First-principles data

When CdPO₃ (R3̄) is calculated with r2SCAN+rVV10, the formation energy from the elements is -1.8 eV per atom.
We ran r2SCAN on Rh₂VGe (I4/mmm) and found that its formation energy from the elements is -0.5 eV per atom.
When LiNbIrIn (F4̄3m) is calculated with r2SCAN, the formation energy from the elements is -0.5 eV per atom.
We ran HSE06 on MgAl₃TiN₅ (R3m) and found that its formation energy from the elements is -1.4 eV per atom.
We ran r2SCAN+U on Mn₂SnO₄ spinel and found that its formation energy from the elements is -1.9 eV per atom.
When Na₄Ni₃InO₈ (C2/m) is calculated with r2SCAN, the formation energy from the elements is -1.5 eV per atom.
We ran r2SCAN+rVV10 on Co3H3Te2O12 (P1) and found that its formation energy from the elements is -1.1 eV per atom.
We ran PBE on KGdO₂ (R3̄m) and found that its formation energy from the elements is -2.7 eV per atom.
We ran r2SCAN on CsYZnTe3 (Cmcm) and found that its formation energy from the elements is -1.3 eV per atom.
When ZrRh (Pm-3m) is calculated with r2SCAN, the formation energy from the elements is -0.8 eV per atom.
When KMoCl₄ (P1̄) is calculated with r2SCAN+rVV10, the formation energy from the elements is -1.6 eV per atom.
When Be₅(BF₄)₂F₈ (C2) is calculated with r2SCAN, the formation energy from the elements is -3.3 eV per atom.
When EuMo₂Si₂C (P4/mmm) is calculated with r2SCAN, the formation energy from the elements is -0.4 eV per atom.
When Cs₂AgSb (Cmcm) is calculated with HSE06, the formation energy from the elements is -0.5 eV per atom.
We ran r2SCAN on ZnGeAs₂ (P4̄m2) and found that its formation energy from the elements is -0.2 eV per atom. Experiment gives ZnGeAs2 (I-42d) a formation enthalpy of -73.2 kJ/mol, or -0.19 eV/atom.
When AuUTe (P4/nmm) is calculated with PBE, the formation energy from the elements is -0.4 eV per atom.
We ran r2SCAN on Fe₃Cr₅O₁₂ (R3) and found that its formation energy from the elements is -2.1 eV per atom.
When Th2ZnAl3 (P6/mmm) is calculated with r2SCAN, the formation energy from the elements is -0.5 eV per atom.
When KTl₂GaF₆ (Fm3̄m) is calculated with HSE06, the formation energy from the elements is -2.5 eV per atom.
We ran r2SCAN+rVV10 on NH₄SiBr₃ (R3c) and found that its formation energy from the elements is -0.5 eV per atom.
When Li₂Cr₂O₇ (C2) is calculated with r2SCAN+rVV10, the formation energy from the elements is -2.0 eV per atom.
When FeOsO₄ (I4₁md) is calculated with r2SCANh, the formation energy from the elements is -1.4 eV per atom.
When LiScSiO₄ (Cmcm) is calculated with r2SCAN, the formation energy from the elements is -3.2 eV per atom.
We ran r2SCAN on CsTaSe₃ (P6₃mc) and found that its formation energy from the elements is -1.2 eV per atom.